Calculated properties

crystal & space group & method & remark & E$_{form}$ [eV per atom] \\
\hline
Ag3ZrF7 & R3m & r2SCAN & - & -2.50 \\
IrCoSi & #129 & HSE06 & doubtful: it includes the strain energy of another functional's geometry & -0.28 \\